First-principles data

crystal  symmetry  system  method  remark  result
rhombohedral Pd₃Se₄  R3̄m  neutral selenium vacancy (site 2 of 2), 28-atom host supercell, Pd-rich regime  rVV10  -  formation energy 0.88 eV
Nb5Si3  Fmmm  -  MS-PBEl  -  density of states within about 0.4 eV of the Fermi level 0.400 states/eV per atom
tetragonal Sr₂IrCoSi₂  P4̄m2  substitutional ruthenium impurity at the iridium site, 1 out of 4  DFT-HSE06  doubtful: it includes the strain energy of another functional's geometry  substitution energy 0.63 eV
half-Heusler HfPtPb  F4̄3m  (110) slab, 11.3 Å thick film  DFT (LDA)  -  work function 4.52 eV
Ca2Ag2CuNi7  Pm  -  DFT-r2SCAN  -  volume 13.9 Å³ per atom
alpha-gadolinium(III) sulfide  -  (001) slab, 15.1 Å thick film  PET-OMat-S (machine-learned potential)  -  surface energy 0.99 J/m²
Ge2Se3  R-3m  -  rVV10  -  density of states within about 0.4 eV of the Fermi level 0.519 states/eV per atom
rhombohedral BaSrTl₂I₆  R3  -  DFT (LDA)  -  formation energy -1.55 eV per atom
Y2TeSe  P4mm  -  r2SCAN+SOC  -  density of states within about 0.4 eV of the Fermi level 0.483 states/eV per atom
orthorhombic MgCu₂SiS₂Se₂  Fmm2  substitutional indium impurity at the silicon site, 1 out of 4  DFT-r2SCAN  -  lattice constant a 7.787 Å; lattice constant b 7.878 Å; lattice constant c 10.80 Å; mean distance from the doped site to its 4 nearest neighbours 2.508 Å; change in volume per atom 2.690 %
cubic KNaMnH₆  F4̄3m  -  DFT (LDA)  doubtful: the cell and its end members may not have kept one structure  energy of mixing from K2MnH6 and Na2MnH6 in the Fm-3m structure 15.34 meV/atom
V2RhC  R3m  (11-20) surface, 7.1 Å film  MACE-MPA-0 (machine-learned potential)  -  surface energy 2.83 J/m²